DFT results

Task: estimate the rVV10 result for Sn4Ta4TeSe3 [I4mm].
Answer: electronic DOS in a window of about ±0.4 eV centered on the Fermi energy 0.424 states/eV per atom

Q: What does PBEsol give for Co6Sn5Al [Cmmm, No. 65]?
A: The electronic DOS in a window of about ±0.4 eV centered on the Fermi energy is 0.673 states/eV per atom, the spin polarisation in the vicinity of the Fermi level is -40.18 % and the maximum site-projected spin moment is 0.712 μB.

Q: What does r2SCAN give for Co3AsO8 [R-3m] (at 20 GPa)?
A: The electronic DOS in a window of about ±0.4 eV centered on the Fermi energy is 0.448 states/eV per atom, the spin polarisation in the vicinity of the Fermi level is -92.20 % and the maximum site-projected spin moment is 0.527 μB.

Task: estimate the r²SCAN+rVV10 result for Ge5Se6 [R-3m, No. 166].
Answer: electronic DOS in a window of about ±0.4 eV centered on the Fermi energy 0.371 states/eV per atom

Task: estimate the r2SCAN result for AuHg5 [P21/m].
Answer: electronic DOS in a window of about ±0.4 eV centered on the Fermi energy 0.293 states/eV per atom

Task: estimate the HSE03 result for MnNi4Au [P-1, No. 2] (remark: not the ground state).
Answer: electronic DOS in a window of about ±0.4 eV centered on the Fermi energy 0.322 states/eV per atom, spin polarisation in the vicinity of the Fermi level -25.73 % and maximum site-projected spin moment 4.208 μB

Q: What does LDA give for In2PAs [P-3m1, No. 164] (ordered, space group P-3m1, 12% unlike pairs)?
A: The electronic DOS in a window of about ±0.4 eV centered on the Fermi energy is 0.418 states/eV per atom.

Q: What does PBEsol give for Ta16AlGa [C2/m, No. 12]?
A: The electronic DOS in a window of about ±0.4 eV centered on the Fermi energy is 0.942 states/eV per atom.

Q: What does HISS give for Zr4HfAlN6 [C2/m, No. 12] (+1% (001) biaxial strain)?
A: The electronic DOS in a window of about ±0.4 eV centered on the Fermi energy is 0.194 states/eV per atom.

Q: What does r²SCAN+SOC give for TaV2Mo3 [I4/mmm, No. 139] (using the TaNb2Mo3 cell parameters)?
A: The electronic DOS in a window of about ±0.4 eV centered on the Fermi energy is 0.980 states/eV per atom.

Task: estimate the HSE06 result for LuPt2Ge2 [I4/mmm].
Answer: electronic DOS in a window of about ±0.4 eV centered on the Fermi energy 0.390 states/eV per atom

Task: estimate the rMS-RPBEl result for Mn4SnSe8 [R-3m] (spins ferromagnetic).
Answer: electronic DOS in a window of about ±0.4 eV centered on the Fermi energy 0.346 states/eV per atom, spin polarisation in the vicinity of the Fermi level 88.21 % and maximum site-projected spin moment 4.061 μB